[r²SCAN] AlNiPt2Co2, thin (110)-oriented layer, ≈8 Å thick, Al → Cu substitution at the outermost Al sites: work function = 5.02 eV
[HSE] Al2Ga5InN8 (P3m1), neutral Cu in an interstitial position, cell size N_atoms = 48: calculated gap between filled and empty levels = 0.000 eV
[GGA-PBEsol] MnSc3C3 (Cmcm), (001) surface plane, thickness t = 4.7 Å: surface energy = 1.52 J/m²
[r²SCAN] Ga7P6As (R3m), neutral P-on-Ga antisite (site 2 of 7), 42-atom cell: mean outward shift of the defect site's first shell of neighbours = 0.054 Å, largest shift of a host atom = 0.073 Å